Calculated properties

| Formula | Space group | Case | Method | Remark | Result |
|---|---|---|---|---|---|
| IrSi | Pnma | vacancy-mediated Li diffusion, Si-site species + V_Si pair, cell setting with b < a < c | PBEsol on r2SCAN geometries | the same calculation in r2SCAN missed its lab check | activation energy of diffusion at a fixed vacancy concentration 0.72 eV |
| an O vacancy near the interface of HfO2/SiO2 on Si(110) | - | 0.2 Å into the amorphous SiO2 from interface 1, the upper (110) face of Si against SiO2, at a site bonded to 2 Si | r²SCAN | one site in one model; the same calculation in HSE06 missed its lab check | effective correlation energy U_eff at charge state 0 5.39 eV |
| β-Si3N4(0001) with 6.0 NH2/nm² and 6.0 NH/nm² | - | band of the wag of NH2 bonded to two Si (mixed with the twist of NH2 bonded to two Si; one mode per cell) at the reacting site before the step N-MoCl4* + NH3 → N-MoCl3(NH2)* + HCl (earlier: MoCl5 binds at N-H and loses Cl as HCl; one surface proton had also moved), lateral cell size 1.5 nm² | GGA-PBEsol | such values missed their lab check in r2SCAN+rVV10 | harmonic vibrational wavenumber ν̃ 1247 cm-1 |
| zinc-blende SZn | F-43m | H-vacancy pair (H_i–V_S), charge -1, C2v symmetry, local vibrational mode: the highest of 3, an asymmetric Zn-H-Zn stretch | RPBE at r2SCAN's lattice | the cell may be too small; rough, as the stretch pulls hard on its neighbours | harmonic mode frequency ω (64-site supercell, Brillouin zone sampled at one point) 1699 cm-1 |
| fluorine-terminated (101) surface of α-cristobalite SiO2 with 4.9 F atoms/nm² | - | Zr atom (in C9H17N2Zr; bonded to 2 N and 5 C, and to F of the surface) of reacted ZrCp(NMe2)3 (split into C9H17FN2Zr (with F from the slab, with no bond to the surface) and C2H6N (on Si)), coverage 0.61 × 10¹⁴ cm⁻² | r2SCAN+rVV10 | other products may be lower | smallest bonded Zr–N distance 2.03 Å; distance from Zr to its farthest bonded N neighbor 2.06 Å; smallest bonded Zr–C distance 2.51 Å; distance from Zr to its farthest bonded C neighbor 2.57 Å; Zr–F bond length to the surface 1.98 Å; height z (z = 0 at the top heavy atom of the adsorbate-free surface) 2.5 Å |
| gas-phase dissociative electron attachment e⁻ + WOCl4(NCMe) → WCl4(NCMe)⁻ (rearranged) + O | - | NCMe: acetonitrile | r2SCAN-D4//ωB97X-D3(BJ) | not checked against measurements | thermodynamic threshold energy at 0 K 3.82 eV |
| amorphous InGaZnO_x (In/Ga/Zn molar ratio 2/1/1) | - | O atom (neighbours Ga at 1.82 Å (which has 4 O), In at 2.10 Å (5 O), In at 2.17 Å (6 O)), sample 5, generated by quenching, no defect introduced, smeared by 1 eV, energy axis anchored to the peak position measured for ZnO | LAK with a full core hole on r2SCAN geometries | such values missed their lab check; a learned potential made the glass | E_onset (O K-edge, σ = 0.25 Mb) 531.96 eV; center of mass of the O K-edge XAS spectrum between 528 and 548 eV 538.13 eV; oxygen K-edge absorption peak energy (1st of 2 peaks) 534.0 eV; O K-edge NEXAFS peak energy (2nd peak out of 2) 539.5 eV |
| amorphous ternary oxide containing indium and zinc in a mole ratio of 1 to 2 | - | Zn atom (bonded to 4 O; 3.68 Å from the defect) at an O vacancy (charge +2; the missing O was bonded to 2 In and 2 Zn; nearest metals Zn at 1.9 Å, In at 1.9 Å, Zn at 2.0 Å, In at 2.5 Å and Zn at 3.0 Å) | r²SCAN | not checked against measurements; a learned potential made the glass; without the cell's charged background, about 0.2 eV higher per unit of positive charge; with the core hole its sign may differ | initial-state ΔBE(Zn 1s) vs. the Zn mean in the defect-free film 0.11 eV; Zn 1s binding energy shift without final-state effects, relative to the same atom in the absence of the defect -0.22 eV |